Simulation summary

LAK on r2SCAN geometries gives a Ga atom (bonded to 4 O; 3.74 Å from the defect) at an O vacancy holding two H (charge +2; as one H on metal and a hydroxyl; the missing O was bonded to 1 In, 1 Ga and 1 Zn; nearest metals Ga at 1.8 Å, In at 2.1 Å, Zn at 2.6 Å, Ga at 3.1 Å and Zn at 3.8 Å) in underdense amorphous InGaZnO<sub>4</sub> of density 4.75 g/cm³ (remark: such values missed their lab check; a learned potential made the glass) a quadrupole coupling C_Q of ⁷¹Ga of -22.4 MHz.